First-principles data

Within DFT-r2SCAN, ReWC [P3m1] is found to have a volume of 12.1 Å³/atom. Be2Mo2C3 [P63/mmc] was studied in DFT-r2SCAN, where its volume equals 8.7 Å³/atom.